Simulation summary

When NbV2 (Fd-3m) is calculated with phonons alone in r²SCAN, at 300 K, the electron mean free path at 300 K is 1.6 nm.
When LiNiBeSi (F-43m) is calculated with phonons alone in PBEsol, at 300 K, the electron mean free path at 300 K is 12.1 nm.
When Pd5SiBi (P4/mmm) is calculated with phonons alone in PBEsol, at 300 K, the electron mean free path at 300 K is 8.1 nm.